Compound & Symmetry & Case & Method & Remark & Result \\
\hline
cubic CoV$_3$ & Pm$\bar{3}$n & using the V$_3$Rh cell parameters & DFT (PBE) & - & mean distance to the nearest neighbour 2.457 Å; mean distance from the Co site to its 12 nearest neighbours 2.669 Å \\
LaRhSi3 & I4mm & +3.6% shear strain between [100] and [001] & DFT (PBEsol) & - & mean distance to the nearest neighbour 2.510 Å; shortest distance from Rh to its first shell of neighbours 2.358 Å; longest distance from Rh to its first shell of neighbours 2.378 Å \\
tetragonal Al$_7$NiPt$_2$Ru$_4$ & P4mm & +2.4% strain along the [110] axis, no transverse cell relaxation & DFT (r2SCAN) & - & mean distance to the nearest neighbour 2.551 Å; shortest distance from Ru to its first shell of neighbours 2.521 Å; longest distance from Ru to its first shell of neighbours 3.057 Å \\
orthorhombic ordered NbAs$_{0.5}$P$_{0.5}$ & Imm2 & shear strain of +1.8% between the [100] and [010] directions & DFT (PBE) & - & mean distance to the nearest neighbour 2.555 Å; shortest distance from P to its first shell of neighbours 2.537 Å; longest distance from P to its first shell of neighbours 2.592 Å \\
tetragonal ordered Cd$_{0.5}$Zn$_{0.5}$SnO$_2$ & P4mm & using the MgSn$_2$ZnO$_4$ cell parameters & r2SCAN+rVV10 & - & mean distance to the nearest neighbour 2.116 Å; mean distance from the Cd site to its 4 nearest neighbours 2.203 Å \\
VHfCN & P4/mmm & on the lattice of TiHfCN & DFT (PBE) & - & mean distance to the nearest neighbour 2.205 Å; mean distance from the V site to its 6 nearest neighbours 2.235 Å \\
orthorhombic VTiSi$_4$ & Amm2 & +3% strain along the [001] axis, no transverse cell relaxation & DFT (PBE) & - & mean distance to the nearest neighbour 2.496 Å; shortest distance from Si to its first shell of neighbours 2.409 Å; longest distance from Si to its first shell of neighbours 3.112 Å \\
Ni2Ge & Pnma & +1% biaxial strain in the (100) plane, other dimensions held & DFT (PBE) & - & mean distance to the nearest neighbour 2.411 Å; shortest distance from Ni to its first shell of neighbours 2.396 Å; longest distance from Ni to its first shell of neighbours 2.823 Å \\
VF2 & P42/mnm & +1% biaxial strain in the (001) plane, other dimensions held & DFT (PBE) & - & mean distance to the nearest neighbour 2.112 Å; shortest distance from F to its first shell of neighbours 2.112 Å; longest distance from F to its first shell of neighbours 2.118 Å \\
trigonal InNaBr$_4$ & P3m1 & using the AgInBr$_4$ cell parameters & PBE+D3(BJ) & - & mean distance to the nearest neighbour 2.870 Å; mean distance from the Na site to its 6 nearest neighbours 2.917 Å \\
cubic AuY & Pm$\bar{3}$m & using the YCu cell parameters & DFT (PBEsol) & - & mean distance to the nearest neighbour 2.965 Å; mean distance from the Au site to its 8 nearest neighbours 2.965 Å \\
Au4NBr & I-4m2 & on the lattice of Au4NCl & DFT (r2SCAN) & - & mean distance to the nearest neighbour 2.207 Å; mean distance from the Br site to its 4 nearest neighbours 2.770 Å \\
tetragonal MnHfSr$_2$O$_6$ & P4/mmm & -3% strain along the [001] axis, no transverse cell relaxation & DFT (PBE) & not the ground state & mean distance to the nearest neighbour 2.091 Å; shortest distance from Hf to its first shell of neighbours 2.019 Å; longest distance from Hf to its first shell of neighbours 2.022 Å \\
InGaSb2 & C222 & +3% shear strain between [010] and [100] & DFT (PBEsol) & - & mean distance to the nearest neighbour 2.874 Å; shortest distance from Ga to its first shell of neighbours 2.837 Å; longest distance from Ga to its first shell of neighbours 3.168 Å \\
orthorhombic Cr$_2$O$_3$S$_3$ & Cmm2 & using the Mo$_2$O$_3$S$_3$ cell parameters & PBE+D3(BJ) & doubtful & mean distance to the nearest neighbour 1.862 Å; mean distance from the Cr site to its first shell of neighbours 1.913 Å \\
hcp Ag & P6$_3$/mmc & biaxially strained by +1.5% in the (11$\bar{2}$0) plane, cell otherwise fixed & DFT (r2SCAN) & doubtful: the k-mesh, or the interpolation on it, may be too coarse & mean distance to the nearest neighbour 2.910 Å; shortest distance from Ag to its first shell of neighbours 2.910 Å; longest distance from Ag to its first shell of neighbours 2.943 Å \\
rhombohedral GaCu$_2$Sr & R$\bar{3}$m & +1% strain along the [0001] axis, no transverse cell relaxation & DFT (r2SCAN) & - & mean distance to the nearest neighbour 2.614 Å; shortest distance from Cu to its first shell of neighbours 2.476 Å; longest distance from Cu to its first shell of neighbours 2.546 Å \\
tetragonal Ni$_3$Co$_4$Fe$_7$ & P4/mmm & -2.25% strain along the [001] axis, no transverse cell relaxation & DFT (PBEsol) & - & mean distance to the nearest neighbour 2.409 Å; shortest distance from Ni to its first shell of neighbours 2.410 Å; longest distance from Ni to its first shell of neighbours 2.854 Å \\
orthorhombic TiO$_2$ & Pnma & biaxially strained by +3% in the (001) plane, cell otherwise fixed & DFT (PBE) & - & mean distance to the nearest neighbour 1.896 Å; shortest distance from Ti to its first shell of neighbours 1.846 Å; longest distance from Ti to its first shell of neighbours 2.004 Å \\
rhombohedral Al$_3$AuHf$_2$ & R$\bar{3}$m & biaxially strained by +2.4% in the (11$\bar{2}$0) plane, cell otherwise fixed & DFT-LDA & - & mean distance to the nearest neighbour 2.774 Å; shortest distance from Hf to its first shell of neighbours 3.062 Å; longest distance from Hf to its first shell of neighbours 3.307 Å \\
GaBAsSb & Pmm2 & on the lattice of InBAsSb & DFT (r2SCAN) & - & mean distance to the nearest neighbour 2.311 Å; mean distance from the Ga site to its 4 nearest neighbours 2.748 Å \\
Mg2GeSiO6 & R3 & +2% biaxial strain in the (0001) plane, other dimensions held & DFT (PBEsol) & - & mean distance to the nearest neighbour 1.876 Å; shortest distance from Si to its first shell of neighbours 1.797 Å; longest distance from Si to its first shell of neighbours 1.862 Å \\
monoclinic VCl$_2$ & C2/m & shear strain of +3% between the [010] and [001] directions & PBE+D3(BJ) & - & mean distance to the nearest neighbour 2.447 Å; shortest distance from Cl to its first shell of neighbours 2.447 Å; longest distance from Cl to its first shell of neighbours 2.460 Å \\
rhombohedral AlBiO$_3$ & R3m & using the BiFeO$_3$ cell parameters & DFT (PBEsol) & - & mean distance to the nearest neighbour 1.957 Å; mean distance from the Al site to its 6 nearest neighbours 1.955 Å \\